formula & symmetry & system & functional & result \\
\hline
CuIn2Se3Cl & Cm & (010) surface, slab thickness = 6.1 Å & r²SCAN+D3(BJ)-ATM & theoretical energy band gap 1.2 eV \\
ordered Ba0.5Sr1.5GeAs2 & P21 & - & r2SCAN & volume 29 A^3/atom \\